DFT results

- KRbSeBr6 (space group P4_2/mmc): PBE atomic volume 34.7 Å3/atom